{"compound": "In interstitial at the a-SiO2/a-InGaZnO4 interface, structural model 2", "system": "3.7 Å from interface 2 in a-SiO2, bonded to 4 O for q = +3 and to 1 O for q = +1", "method": "HSE06", "remark": "one site in one model; this method missed its lab check", "Fermi-contact term A_iso for In-115, atom of highest spin density, q = +2 [MHz]": 12059.3}